Simulation summary

Crystal & Space group & System & Method & Remark & Result \\
\hline
Nb2Ta6Ti & P-3m1, No. 164 & - & BEEF-vdW & - & density of states within about 0.2 eV of the Fermi level 1.496 states/eV per atom \\
HfRuSb(110) slab & F-43m, No. 216 & 17.7 Å slab & DFT (LDA) & - & density of states within about 0.2 eV of the Fermi level 1.080 states/eV per atom \\
BPt2(10-11) slab & P63/mmc, No. 194 & 4.9 Å slab & DFT (r2SCAN) & doubtful & density of states within about 0.2 eV of the Fermi level 0.418 states/eV per atom \\
TiAl2 & Pmmn & - & r2SCAN+rVV10 & - & density of states within about 0.2 eV of the Fermi level 0.635 states/eV per atom \\
AuPd4Zn5(110) slab & P4/mmm, No. 123 & 6.1 Å slab & hybrid DFT (HSE06) & doubtful & density of states within about 0.2 eV of the Fermi level 0.222 states/eV per atom \\
YSc2Pd3 & P4/mmm & (110) surface, 9.4 Å film & r2SCAN+D3(BJ) & - & density of states within about 0.2 eV of the Fermi level 0.550 states/eV per atom \\
IrY3(100) slab & Pnma, No. 62 & 7.2 Å slab & hybrid DFT (HSE06) & - & density of states within about 0.2 eV of the Fermi level 0.994 states/eV per atom \\
Mo2NbSe4Te2 & Cm, No. 8 & 2D slab, number of layers: 2 & N12 & - & density of states within about 0.2 eV of the Fermi level 0.600 states/eV per atom \\
MoReS3Te & Pm, No. 6 & 2D slab, number of layers: 5 & r2SCAN+D3(BJ) & doubtful: the cells may differ in a second way, such as a distortion that only some of them made, so their differences needn't come from the stated change & density of states within about 0.2 eV of the Fermi level 0.614 states/eV per atom \\
Fe2GeMn(110) slab & F-43m, No. 216 & 4.0 Å slab & DFT (r2SCAN) & - & density of states within about 0.2 eV of the Fermi level 0.739 states/eV per atom; spin polarisation near the Fermi level -8.76 %; largest spin moment on one atom 3.899 μB \\
CuNdSi & P63/mmc, No. 194 & - & hybrid DFT (HSE06) & - & density of states within about 0.2 eV of the Fermi level 0.251 states/eV per atom; spin polarisation near the Fermi level 61.83 %; largest spin moment on one atom 3.031 μB \\
AuCaZn2 & Cmcm, No. 63 & - & DFT (r2SCAN) & - & density of states within about 0.2 eV of the Fermi level 0.523 states/eV per atom \\
TaW3(010) slab & Immm, No. 71 & 6.7 Å slab & DFT (LDA) & doubtful & density of states within about 0.2 eV of the Fermi level 0.931 states/eV per atom \\
Cu2Mg3Rh & - & film, in (110) orientation,, approximately 9 Å thick, with Zn on the outermost Mg sites & HSEsol & doubtful & density of states within about 0.2 eV of the Fermi level 0.363 states/eV per atom \\
F6NaRe & Fm-3m, No. 225 & - & DFT (r2SCAN) & - & density of states within about 0.2 eV of the Fermi level 0.962 states/eV per atom; spin polarisation near the Fermi level 100 %; largest spin moment on one atom 1.149 μB \\
VCo3 & R-3m & (0001) surface, 8.0 Å film & DFT (r2SCAN) & doubtful & density of states within about 0.2 eV of the Fermi level 0.634 states/eV per atom; spin polarisation near the Fermi level -78.05 %; largest spin moment on one atom 1.789 μB \\
RuSi2Sr & - & film, in (010) orientation,, thickness t ≈ 8 Å (ordered-cell indices), Os substitution at the outermost Ru sites & hybrid DFT (HSE06) & - & density of states within about 0.2 eV of the Fermi level 0.376 states/eV per atom \\
SnV2(101) slab & I4/mmm, No. 139 & 9.1 Å slab & DFT (LDA) & - & density of states within about 0.2 eV of the Fermi level 1.239 states/eV per atom; largest spin moment on one atom 0.000 μB \\
AgCa2(101) slab & I4/mcm, No. 140 & 12.2 Å slab & hybrid DFT (HSE06) & doubtful & density of states within about 0.2 eV of the Fermi level 0.653 states/eV per atom \\
Al3La3Si & Imm2, No. 44 & - & DFT-PBEsol & - & density of states within about 0.2 eV of the Fermi level 0.840 states/eV per atom; shear modulus (Hill average) 28.72 GPa; Young's modulus (Hill average) 73.84 GPa; Poisson's ratio (Hill average) 0.285; longitudinal speed of sound in a polycrystal 4.452 km/s; transverse speed of sound in a polycrystal 2.439 km/s \\
AgGaSr2(110) slab & P4/mmm, No. 123 & 5.4 Å slab & DFT (r2SCAN) & doubtful & density of states within about 0.2 eV of the Fermi level 0.434 states/eV per atom \\
C3HfNbW(11-20) slab & P3m1, No. 156 & 4.7 Å slab & hybrid DFT (HSE06) & - & density of states within about 0.2 eV of the Fermi level 0.304 states/eV per atom \\
Mg5Zr4(100) slab & I4/mmm, No. 139 & 9.8 Å slab & WC & doubtful & density of states within about 0.2 eV of the Fermi level 0.728 states/eV per atom \\
Hf3S10V2 & C2/m, No. 12 & 2D slab, number of layers: 2 & DFT (r2SCAN) & - & density of states within about 0.2 eV of the Fermi level 0.315 states/eV per atom; spin polarisation near the Fermi level 89.81 %; largest spin moment on one atom 1.181 μB \\
NiTe(11-20) slab & R3m, No. 160 & 10.3 Å slab & r2SCAN+rVV10+SOC & - & density of states within about 0.2 eV of the Fermi level 0.525 states/eV per atom \\
IrTaTi2(110) slab & P4/mmm, No. 123 & 6.5 Å slab & DFT (LDA) & - & density of states within about 0.2 eV of the Fermi level 1.247 states/eV per atom \\
BiRb3 & - & film, in (110) orientation,, approximately 10 Å thick, with Na on the outermost Rb sites & DFT-PBEsol & - & density of states within about 0.2 eV of the Fermi level 0.569 states/eV per atom \\
AlTa3 & - & film, in (010) orientation,, thickness t ≈ 10 Å (ordered-cell indices), In substitution at the outermost Al sites & DFT (r2SCAN) & - & density of states within about 0.2 eV of the Fermi level 0.912 states/eV per atom \\
Pd8SbSe2(100) slab & C2/m, No. 12 & 13.9 Å slab & r2SCAN+SOC & - & density of states within about 0.2 eV of the Fermi level 0.448 states/eV per atom \\
HfZr2TiN4 & P3m1 & - & rev-vdW-DF2 & - & density of states within about 0.2 eV of the Fermi level 0.288 states/eV per atom \\
CN2Nb2Zr & P-3m1, No. 164 & - & hybrid DFT (HSE06) & - & density of states within about 0.2 eV of the Fermi level 0.320 states/eV per atom \\
Cu2Sb2Se5 & C2/m, No. 12 & 2D slab, number of layers: 2 & PBEsol+D3(BJ) & - & density of states within about 0.2 eV of the Fermi level 0.553 states/eV per atom \\